First-principles data

Crystal; Space group; Case; Functional; Result; experiment
MgHf₂O₅; Cmcm; -; r²SCAN; calculated band gap 5.42 eV; -
Mg₃Sc₅N₇; R3m; -; r²SCAN; energy of formation -1.58 eV per atom; -
PdBi₂; Pa3̄; -; r2SCAN+rVV10; "density 11.40 g/cm³; energy above competing phases 23 meV/atom; cohesive energy 3.38 eV/atom; states at Fermi level 0.36 per eV per atom"; PdBi2 (froodite, C2/m): density = 11.5 g/cm³ (synthetic, measured)
Cs₆Pb₅InBr₁₈; P1̄; (014)-oriented surface; r2SCAN+rVV10; surface energy 0.25 J/m²; -
Zr₃O₃N₂; C2/c; (111)-oriented surface; r²SCAN; surface energy 1.09 J/m²; -
N3SO2F; Cc; (021) surface; r2SCAN+rVV10; surface energy 0.14 J/m²; -
CrB; Cmcm; -; r²SCAN; "largest atomic moment 0.59 μB; magnetisation 0.00 T; size of the spin polarisation at Fermi level 0.00 %; lead of parallel spins over the best other order -8 meV per magnetic atom"; -
Pt2TiO6; P42/mnm; -; r²SCAN; energy of formation -1.52 eV per atom; -